First-principles data

WF₆ adsorbed on the clean p(2×2) Si₀.₅Ge₀.₅(100) surface with buckled dimers, coverage 0.82 per nm², reacted: split into WF5 (on Ge and Si) and F (on Si), 1 W-F bond opened
functional: r2SCAN+rVV10
remark: this method missed its lab check; one random arrangement of the alloy; other products may be lower
reactive adsorption energy from the gas (negative if exothermic): -2.15 eV

AlEt3 adsorbed on amorphous SiO2 with 4.1 OH per nm², coverage 0.69 per nm², reacted: split into AlC4H10 (on O) and C2H5 (on Si), 1 Al-C bond opened
functional: r2SCAN+rVV10
remark: this method missed its lab check; one small patch, and a learned potential made the glass; counts from the monomer, though the vapour can be largely dimers; the surface is metastable, as it has a lower form; other products may be lower
reactive adsorption energy from the gas (negative if exothermic): -1.88 eV

HBr adsorbed on the hydroxylated (0001) surface of wurtzite ZnO with 5.6 bridging OH per nm², coverage 0.92 per nm², reacted: split into Br (on Zn) and H (on O), 1 Br-H bond opened
functional: rev-vdW-DF2//r2SCAN+rVV10
remark: not checked against measurements; the slab has an unscreened polarization field; other products may be lower
reactive adsorption energy from the gas (negative if exothermic): -2.39 eV

HCl adsorbed on fluorinated bixbyite In₂O₃(111) with 10.1 F per nm², coverage 0.56 per nm², reacted: split into Cl (on In) and H (on F), 1 Cl-H bond opened
functional: HSE06-D3//r2SCAN+rVV10
remark: not checked against measurements; one of several forms of this termination; other products may be lower
reactive adsorption energy from the gas (negative if exothermic): -1.15 eV